Computed values

BiSb3O20As4 [P1, #1] by HSE06 hybrid DFT => calculated E_g (direct) 3.30 eV, calculated E_g (with SOC) 3.30 eV
NbTaBC [Cmcm, #63], (111) surface by r2SCAN meta-GGA => r2SCAN E_ads(H2O, molecular) -1.04 eV